Computed values

- Ca₆Sb₃O₂ [I4/mmm, No. 139]: r2SCAN+rVV10 imaginary part of the interband dielectric function at 0.5 eV 14, imaginary part of the interband dielectric function at 0.75 eV 5.0, imaginary part of the interband dielectric function at 1 eV 2.2, imaginary part of the interband dielectric function at 1.25 eV 0.95, imaginary part of the interband dielectric function at 1.5 eV 0.32, imaginary part of the interband dielectric function at 2 eV 0.15
- Sc5AgZn4 [P4/mmm]: r2SCAN meta-GGA imaginary part of the interband dielectric function at 3 eV 10, imaginary part of the interband dielectric function at 5 eV 7.5